Calculated properties

At the LDA level, a freestanding sheet of GeBi2Te4 (+1.6% biaxial strain in its plane) (remark: doubtful) shows a conduction band minimum below the vacuum level of 5.30 eV.
According to HSE, a sheet of PbSe has a conduction band minimum below the vacuum level of 2.97 eV.
At the HSE level, a sheet of Ti2W2MoS10 (on the lattice of Nb2W2MoS10) shows a conduction band minimum below the vacuum level of 6.05 eV.
According to PBEsol+D3(BJ), a freestanding sheet of InSe has a conduction band minimum below the vacuum level of 4.20 eV.